* tetragonal Sr2Pt4NiGe3 (P-4m2), substitutional gallium on the platinum site (Ga_Pt) (site 2 of 3), 25% Ga: LAK density of electronic states g(E) within roughly 0.4 eV on either side of the Fermi level 0.657 states/eV per atom